First-principles data

Calculations on Hf6MnInBi (P-6) with DFT-r2SCAN yield a formation energy per atom of -0.16 eV atom⁻¹.
With optPBE-vdW, we obtain for ScTiGa (P4/nmm) a power reflection coefficient at 589 nm of 49.07 %, a n(589 nm) of 2.757, an optical extinction coefficient at a wavelength of 589 nm of 2.746, a n(193 nm) of 1.426 and an optical extinction coefficient at a wavelength of 193 nm of 2.514.
With vdW-DF-C09, we obtain for Hf4PdCu (Cmmm) a density of states within about 0.4 eV of the Fermi energy of 0.621 states/eV per atom.
Calculations on Ti8VMo (P4/m) (1 + 1 superlattice) with MGGAC yield a density of states within about 0.4 eV of the Fermi energy of 1.619 states/eV per atom.
With HISS, we obtain for a 2D sheet of SnZnS2 (bilayer, 180° twist, S above a hollow site) a density of states within about 0.2 eV of the Fermi energy of 0.202 states/eV per atom.
With rVV10, we obtain for 1T-hafnium(IV) telluride a formation energy per atom of -0.76 eV atom⁻¹.
With SCAN+rVV10, we obtain for BaSrO8 (P2/m) (1 + 1 superlattice) a density of states within about 0.4 eV of the Fermi energy of 1.119 states/eV per atom.
With DFT-PBEsol, we obtain for NbRuCoAl (F-43m) a formation energy per atom of -0.47 eV atom⁻¹.
Calculations on MnFeNi4GaSi (P4/mmm) (1 + 1 superlattice) with HSEsol yield a density of states within about 0.4 eV of the Fermi energy of 0.198 states/eV per atom, a spin polarisation of the electronic states near the Fermi level of 18.80 % and a maximum local spin moment of 3.953 Bohr magnetons.
Calculations on ordered Hf0.5Zr0.5SnS4 (P21/m) (superlattice with a 2 + 2 repeat) with r2SCAN+D3(BJ) yield a hole conductivity effective mass (directional harmonic mean) of 0.712 m_0 and a median of the energy distribution of optical transitions of 5.298 eV.
With SevenNet-0 (machine-learned potential), we obtain for NbNiPt (Pmmm) (superlattice with a 1 + 1 repeat) a Hill-averaged shear modulus GH of 45.78 GPa, a VRH-averaged elastic modulus E of 127.9 GPa, a VRH Poisson's ratio of 0.396, a longitudinal acoustic velocity (polycrystalline average) of 4.500 km/s, a transverse wave speed cT in a polycrystalline solid of 1.865 km/s and a Debye temperature from elastic constants of 257.2 K.
Calculations on YInCO (P63mc) with DFT-PBEsol yield a formation energy per atom of -1.18 eV atom⁻¹.
Calculations on CaYSeS (P4/mmm) (superlattice with a 3 + 3 repeat) with r2SCAN+SOC yield a density of states within about 0.4 eV of the Fermi energy of 0.303 states/eV per atom.
With r2SCAN+rVV10, we obtain for manganese disulphide (P-3m1) a maximum local spin moment of 3.161 Bohr magnetons. In experiments on MnS2 (Pa-3), the ordered moment is 5 μB (for Mn, 4.2 K).
With DFT-r2SCAN, we obtain for TiTaBi (P4/nmm) a theoretical density of 12.31 g/cm³, a ⟨dNN⟩ of 2.892 Å, an a of 3.605 Å, a c of 9.090 Å and a mean interatomic distance between tantalum and its 10 nearest neighbouring atoms of 2.996 Å.
Calculations on LiNbFeSn (F-43m) with mBJ yield a CBM effective mass of 0.40 m_0.